4H-lead(II) iodide | rev-vdW-DF2 | lattice parameter along the a axis: 4.576 Å | c lattice constant: 14.16 Å | density ρ: 5.960 g/cm^3 | avg. NN distance rNN: 3.251 Å [experiment: a = 4.56, c = 13.96 Å (4H); PbI2 (hexagonal, P-3m1): density 6160 kg/m³, or 6.16 g/cm³ (298 K)]